DFT results

Calculations on Se on O's site in InGaZnO4 [P2/m] (Ga and Zn ordered in rows, charge +1, spin 1/2, on the O site with 2 Ga and 2 Zn at a mean 2.03 Å, about Cs symmetry) with r2SCAN on HSE06 geometries (remark: this charge is never the stable one) yield an integrated spin density summed over all Ga sites of -0.01 electrons, an integrated spin density summed over all In sites of 0.00 electrons, an integrated spin density summed over all O sites of 0.44 electrons, an integrated spin density summed over all Se sites of 0.49 electrons and an integrated spin density summed over all Zn sites of 0.07 electrons.